La₂YAlO₆ (space group Pm)
functional: DFT (PBE)
average Al-site bond length (5 nearest neighbors): 1.932 Å

AlTaS₂Se₂ (space group Pm)
functional: r2SCAN+D3(BJ)
average Al-site bond length (5 nearest neighbors): 2.461 Å